DFT results

compound  system  method  remark  result
CuAu-I ordered InGaAs₂  complex of Be on the Ga site and a vacancy on the As sublattice (Be_Ga–V_As), In and Ga in alternate (001) planes (the real alloy is mostly random), charge +2, atom: In with 3 As at 2.57 to 2.58 Å, 3.1 Å from the defect  r²SCAN ΔSCF  such values missed their lab check, which had only other elements; one k-point can split like atoms by about 0.3 eV  initial-state In 3d binding-energy shift with respect to the pristine crystal 0.99 eV
amorphous HfO2 on amorphous In2O3  In atom (bonded to 4 O at 2.02 to 2.34 Å and 1 N at 2.17 Å; bonded to the added N; 2.2 Å into the amorphous In2O3 from the interface) at an O vacancy with 2 N in place of 2 O beside it (charge +3; spin moment 1 μB; 1.0 Å into the amorphous In2O3 from the interface) in a stack  PBEsol ΔSCF on HSE06 geometries  atoms' shifts narrowly missed their lab check; one small model of the interface; includes a wider rearrangement of the stack; an unsure alignment; atoms move off their sites; the defect has rebonded away from its first site  initial-state term of ΔE_B(In 3d) relative to the same atom in the defect-free model 0.61 eV; final-state contribution to the In 3d core-level shift relative to the same atom without the defect -0.37 eV